Simulation summary

With harmonic transition-state theory on rev-vdW-DF2, we obtain for F atom transfer from adsorbed TiF₂ to the Al-terminated Al₃Ti(110) surface, leaving TiF* (remark: this method missed its lab check on barriers) a log10 kf(200 °C) in s⁻¹ of 2.4, a log10 kf(300 °C) in s⁻¹ of 4.4, a log10 kf(400 °C) in s⁻¹ of 5.8 and a 300 °C reverse rate constant per site at unit coverages, log10(k/s⁻¹) of 9.6.
With harmonic transition-state theory on rev-vdW-DF2, we obtain for the loss of one H atom from adsorbed CH₂C(O)CHC(CH)O to the Mo(111) surface, leaving CH₂C(O)CHC(C)O* and H* (remark: this method missed its lab check on barriers) a log10 kf(200 °C) in s⁻¹ of 11.2, a log10 kf(300 °C) in s⁻¹ of 11.5, a log10 kf(400 °C) in s⁻¹ of 11.7 and a 300 °C reverse rate constant per site at unit coverages, log10(k/s⁻¹) of 3.7.
With harmonic transition-state theory on optB88-vdW//rev-vdW-DF2, we obtain for the reaction AlH2(iPr-amd)* → AlH2* + iPr-amd* on Al-terminated θ-CuAl2(001) (iPr-amd: N,N'-diisopropylacetamidinate) (remark: the same calculation in rev-vdW-DF2 missed its lab check on barriers; the barrier may be too low, as DFT didn't follow the whole path; DFT didn't follow the whole path) a log10 kf(200 °C) in s⁻¹ of 5.1, a log10 kf(300 °C) in s⁻¹ of 6.7, a log10 kf(400 °C) in s⁻¹ of 7.9, a 300 °C reverse rate constant per site at unit coverages, log10(k/s⁻¹) of 5.7 and a log10 of the fraction of gas-phase collisions with the surface that lead to reaction at 300 °C of 0.0.
With harmonic transition-state theory on optB88-vdW//rev-vdW-DF2, we obtain for the C6* ring-to-chain transformation on the Si-terminated (111) surface of CoSi₂ (chain-C6: a chain of bare carbon atoms, ring-C6: a ring of bare carbon atoms) (remark: the same calculation in rev-vdW-DF2 missed its lab check on barriers) a log10 kf(200 °C) in s⁻¹ of 7.5, a log10 kf(300 °C) in s⁻¹ of 8.5 and a log10 kf(400 °C) in s⁻¹ of 9.3.
Calculations on the surface reaction Si₂H₆* + I* → SiH₃SiH₂* + HI* on the Si-terminated NbSi₂(101̄2) surface with harmonic transition-state theory on r²SCAN+rVV10//rev-vdW-DF2 (remark: the same calculation in rev-vdW-DF2 missed its lab check on barriers; only an estimate, as no saddle converged) yield a log₁₀(k1/s⁻¹), forward step, per site with θ = 1 for each adsorbed reactant, T = 200 °C of -1.8, a log₁₀(k1/s⁻¹), forward step, per site with θ = 1 for each adsorbed reactant, T = 300 °C of 0.8, a log₁₀(k1/s⁻¹), forward step, per site with θ = 1 for each adsorbed reactant, T = 400 °C of 2.7 and a 300 °C reverse rate constant per site at unit coverages, log10(k/s⁻¹) of 7.4.
Calculations on the loss of one Cl atom from adsorbed IrCl(CO)₃ to the Ir(111) surface, leaving Ir(CO)₃* and Cl* with harmonic transition-state theory on r²SCAN+rVV10//rev-vdW-DF2 (remark: the same calculation in rev-vdW-DF2 missed its lab check on barriers; it probably has a faster way to split) yield a log10 kf(200 °C) in s⁻¹ of 10.6, a log10 kf(300 °C) in s⁻¹ of 11.0, a log10 kf(400 °C) in s⁻¹ of 11.2, a 300 °C reverse rate constant per site at unit coverages, log10(k/s⁻¹) of 9.2 and a log10 of the fraction of gas-phase collisions with the surface that lead to reaction at 300 °C of 0.0.
With harmonic transition-state theory on RPBE//rev-vdW-DF2, we obtain for the reaction Rh(cod)* → Rh(cyclo[CCH2CH2CHCHCH2CH2CH])* + H* on Rh(211) (cod: 1,5-cyclooctadiene) a log10 kf(200 °C) in s⁻¹ of 10.8, a log10 kf(300 °C) in s⁻¹ of 11.1, a log10 kf(400 °C) in s⁻¹ of 11.4 and a 300 °C reverse rate constant per site at unit coverages, log10(k/s⁻¹) of 9.2.
Calculations on the loss of one F atom from adsorbed CF₃C(O)₂CHC(CF₃)O to the Cu(111) surface, leaving CF₂C(O)CHC(CF₃)(O)O* and F* with harmonic transition-state theory on RPBE//rev-vdW-DF2 yield a log10 kf(200 °C) in s⁻¹ of 1.4, a log10 kf(300 °C) in s⁻¹ of 3.5, a log10 kf(400 °C) in s⁻¹ of 4.9 and a 300 °C reverse rate constant per site at unit coverages, log10(k/s⁻¹) of 10.9.
Calculations on the reaction Ir(EtCp)* + H* → Ir* + EtCpH* on Si-terminated IrSi(011) (axes b < a < c) (EtCpH: 1-ethylcyclopentadiene) with harmonic transition-state theory on r²SCAN+rVV10//rev-vdW-DF2 (remark: the same calculation in rev-vdW-DF2 missed its lab check on barriers; the saddle is only one stage's, and another may be higher; a much lower path may exist; DFT didn't follow the whole path) yield a log₁₀(k1/s⁻¹), forward step, per site with θ = 1 for each adsorbed reactant, T = 200 °C of -16.9, a log₁₀(k1/s⁻¹), forward step, per site with θ = 1 for each adsorbed reactant, T = 300 °C of -11.8, a log₁₀(k1/s⁻¹), forward step, per site with θ = 1 for each adsorbed reactant, T = 400 °C of -8.2 and a 300 °C reverse rate constant per site at unit coverages, log10(k/s⁻¹) of 2.6.
With harmonic transition-state theory on RPBE//rev-vdW-DF2, we obtain for H atom transfer from adsorbed SiHF to the Si-terminated TaSi₂(101̄2) surface, leaving SiF* (remark: the surface itself rearranges) a log10 kf(200 °C) in s⁻¹ of 12.8, a log10 kf(300 °C) in s⁻¹ of 12.9 and a log10 kf(400 °C) in s⁻¹ of 12.9.
Calculations on the reaction AlCpI* → AlI* + (Cp)* on Al/Ir-terminated IrAl(110) with harmonic transition-state theory on RPBE//rev-vdW-DF2 (remark: DFT didn't follow the whole path) yield a log10 kf(200 °C) in s⁻¹ of 5.4, a log10 kf(300 °C) in s⁻¹ of 7.0, a log10 kf(400 °C) in s⁻¹ of 8.1 and a 300 °C reverse rate constant per site at unit coverages, log10(k/s⁻¹) of 6.4.
Calculations on SiH₃F* → SiH₂F* + H* on Ni/Si-terminated NiSi(111) with harmonic transition-state theory on rev-vdW-DF2 (remark: this method missed its lab check on barriers; no saddle was found on the path) yield a log10 kf(200 °C) in s⁻¹ of 11.0, a log10 kf(300 °C) in s⁻¹ of 11.3, a log10 kf(400 °C) in s⁻¹ of 11.5, a 300 °C reverse rate constant per site at unit coverages, log10(k/s⁻¹) of 2.0 and a log10 of the fraction of gas-phase collisions with the surface that lead to reaction at 300 °C of -1.2.
Calculations on scission of CHOH* into HCO* and H* on γ-TiAl(110) terminated by Al with harmonic transition-state theory on RPBE//rev-vdW-DF2 yield a log10 kf(200 °C) in s⁻¹ of 8.7, a log10 kf(300 °C) in s⁻¹ of 9.4, a log10 kf(400 °C) in s⁻¹ of 10.0 and a 300 °C reverse rate constant per site at unit coverages, log10(k/s⁻¹) of 0.1.
With harmonic transition-state theory on optB88-vdW//rev-vdW-DF2, we obtain for the reaction Ru(C6H6)* → Ru(cyclo[CCHCHCHCHCH])* + H* on Ru(0001) (remark: the same calculation in rev-vdW-DF2 missed its lab check on barriers) a log10 kf(200 °C) in s⁻¹ of 0.6, a log10 kf(300 °C) in s⁻¹ of 2.6, a log10 kf(400 °C) in s⁻¹ of 4.1 and a 300 °C reverse rate constant per site at unit coverages, log10(k/s⁻¹) of 2.5.
With harmonic transition-state theory on r²SCAN+rVV10//rev-vdW-DF2, we obtain for F atom transfer from adsorbed SiCl₂F₂ to the Si-terminated Mo₅Si₃(110) surface, leaving SiCl₂F* (remark: the same calculation in rev-vdW-DF2 missed its lab check on barriers) a log10 kf(200 °C) in s⁻¹ of 1.2, a log10 kf(300 °C) in s⁻¹ of 3.1, a log10 kf(400 °C) in s⁻¹ of 4.4, a 300 °C reverse rate constant per site at unit coverages, log10(k/s⁻¹) of -1.0 and a log10 of the fraction of gas-phase collisions with the surface that lead to reaction at 300 °C of -10.1.
With harmonic transition-state theory on r²SCAN+rVV10//rev-vdW-DF2, we obtain for the reaction cyclo[C(CH2CH3)CH2CH2CHCH]* → EtCpH* + H* on Al-terminated RuAl(100) (EtCpH: 1-ethylcyclopentadiene) (remark: the same calculation in rev-vdW-DF2 missed its lab check on barriers) a log10 kf(200 °C) in s⁻¹ of 1.0, a log10 kf(300 °C) in s⁻¹ of 3.1, a log10 kf(400 °C) in s⁻¹ of 4.5 and a 300 °C reverse rate constant per site at unit coverages, log10(k/s⁻¹) of 5.9.